monoclinic zirconium oxide (P2_1/c), pair made of oxygen-site chlorine and interstitial oxygen (Cl(O)–O(i)), charge -2, spin 1/2, on the O site with 3 Zr at a mean 2.09 Å, about C1 symmetry, nucleus: Cl with 4 Zr at 2.46 to 2.79 Å and 6 O at 2.52 to 2.81 Å, part of the defect, 2.48 Å from the atom with the most spin by DFT-HSE06 (remark: the isotropic part lacks core polarization; in a test radical the isotropic part was over 25% off the all-electron value) => smallest-magnitude principal component of A(³⁵Cl) -3.24 MHz, ³⁵Cl principal hyperfine coupling constant of intermediate magnitude -3.48 MHz, ³⁵Cl principal hyperfine coupling constant of largest magnitude -4.71 MHz